1. NaGa3 in Fm-3m: DFT-PBE C11 35.91 GPa, C12 36.85 GPa, C44 6.93 GPa
2. PdNi in P-6m2: DFT-PBE C11 236.9 GPa, C12 137.8 GPa, C13 130.1 GPa, C33 271.2 GPa, C44 44.77 GPa, VRH Poisson's ratio 0.366
3. BaZrO2 in R3m: MACE-MPA-0 (machine-learned potential) C11 112.1 GPa, C12 79.24 GPa, C13 38.13 GPa, C33 117.2 GPa, C44 9.44 GPa
4. ZrSiC2 in R3m: DFT-PBEsol (remark: doubtful: the cell is unstable against strain in DFT) C11 282.7 GPa, C12 93.08 GPa, C13 96.57 GPa, C33 362.6 GPa, C44 -18.32 GPa
5. Ag3Cl2F in I4/mmm: PET-MAD-S 1.6 (machine-learned potential) C11 52.09 GPa, C12 47.30 GPa, C13 39.43 GPa, C33 85.93 GPa, C44 -6.24 GPa, largest normal-mode wavenumber at the simulation cell's Brillouin-zone center 289.9 cm⁻¹
6. Hf3P2S3 in P-62m: PET-OMAD-S (machine-learned potential) (remark: doubtful: the cell is unstable against strain in DFT) C11 245.3 GPa, C12 109.1 GPa, C13 36.60 GPa, C33 147.3 GPa, C44 -571.0 GPa
7. body-centered cubic potassium: PET-OMAD-S (machine-learned potential) C11 1.21 GPa, C12 6.14 GPa, C44 3.10 GPa [measured: C11 = 3.69 GPa (bcc, single crystal), C12 = 3.3 GPa (single crystal), C44 = 1.9 GPa (cubic, single crystal, 298 K, adiabatic)]
8. A15 Nb3Pb in Pm-3n: PET-OMat-S (machine-learned potential) (remark: doubtful: the cell is unstable against strain in DFT) C11 168.4 GPa, C12 114.8 GPa, C44 -1.60 GPa
9. Sn3ZnO4 in I4mm: DFT (LDA) (remark: doubtful: the cell is unstable against strain in DFT) C11 186.6 GPa, C12 1.41 GPa, C13 9.37 GPa, C33 39.45 GPa, C44 5.83 GPa
10. HfZr3 in P-6m2: SevenNet-0 (machine-learned potential) C11 103.3 GPa, C12 85.72 GPa, C13 93.80 GPa, C33 91.44 GPa, C44 13.16 GPa
11. Au2AgSn in P-6m2: PET-OMat-S (machine-learned potential) C11 73.22 GPa, C12 73.28 GPa, C13 65.50 GPa, C33 137.3 GPa, C44 22.39 GPa
12. SnMoS4 in P-6m2: PBE+D3(BJ) C11 184.4 GPa, C12 57.74 GPa, C13 9.43 GPa, C33 51.01 GPa, C44 -4.76 GPa